Simulation summary

Within RPBE, grain boundary diffusion of Pd along the Σ5 (310)[001] symmetric tilt grain boundary in fcc Au (remark: the same calculation in r2SCAN missed its lab check; may depend on the cell's width) is found to have a migration barrier of the Pd interstitial or interstitialcy (along [001]) of 0.44 eV and a migration barrier of the Pd interstitial or interstitialcy (along [1-30]) of 0.44 eV.